DFT results

tetragonal TiTaGe (space group I4/mmm, No. 139) was studied in r2SCAN, where its ΔE$_f$ equals -0.52 eV atom⁻¹.
Within MGGAC, Nb2TaVPb4Sb4 (space group I4mm) is found to have a near-Fermi-level density of states (DOS, window half-width ≈ 0.4 eV) of 0.388 states/eV per atom, a spin polarization near E$_F$ of -2.30 % and a maximum atom-resolved spin moment of 2.222 Bohr magnetons.
rhombohedral In$_8$NAs$_7$ (space group R3, No. 146) was studied in LDA (remark: doubtful: it includes the strain energy of another functional's geometry), where its ΔE$_f$ equals -0.11 eV atom⁻¹.
Within PET-OMat-S (machine-learned potential), Ga2AlTe4 (space group P1) is found to have an isotropic aggregate V$_S$ of 1.523 km s⁻¹ and a Debye temperature derived from elastic moduli of 156.7 K.
monoclinic TiMo$_2$S$_6$ (space group Cm, No. 8) was studied in r2SCAN+D3(BJ), where its d$_{min}$(Mo–first shell) equals 2.375 Å and its longest Mo–neighbour distance in the first coordination sphere equals 2.436 Å.
Within rVV10, monoclinic C$_6$H$_2$F$_4$O$_2$ (space group P2$_1$/c, No. 14) ((010)-plane biaxial strain: +1%) is found to have a lowest optical-branch frequency at the BZ center (negative for an imaginary mode) of 47.21 1/cm.
monoclinic CoNiGeSi (space group Pm, No. 6) ((001)-plane biaxial strain: -0.5%) was studied in MACE-MPA-0 (machine-learned potential), where its strain energy E$_s$ equals 0.488 meV per atom and its average in-plane stress (tensile positive) equals -1.237 GPa.
orthorhombic Ta$_3$Ag (space group Cmmm, No. 65) (at 8 GPa) was studied in PET-OMat-S (machine-learned potential), where its shear modulus (VRH average) equals 60.88 GPa, its Young's modulus E in the Hill approximation equals 165.7 GPa, its Poisson's ratio (Voigt–Reuss–Hill average) equals 0.360, its longitudinal wave speed c$_L$ in a polycrystal equals 4.223 km s⁻¹, its isotropic aggregate V$_S$ equals 1.973 km s⁻¹ and its Debye temperature derived from elastic moduli equals 255.8 K.